First-principles data

With GW (G0W0 from PBEsol), we obtain for NaCaP (space group P-62m) a computed lowest direct bandgap of 2.322 eV.
Calculations on In3B2NP4 (space group R3m) with PET-MAD-S 1.6 (machine-learned potential) yield an atomic volume of 17.6 Å³/atom.
With GGA-PBEsol, we obtain for Cs3NaMoWO8 (space group P3m1) (+0.5% biaxial strain in the (0001) plane) an atomic volume of 20.3 Å³/atom.
Calculations on GaBrI2 (space group C2/m) (at 4.5 GPa) with LDA yield a computed lowest direct bandgap of 1.844 eV.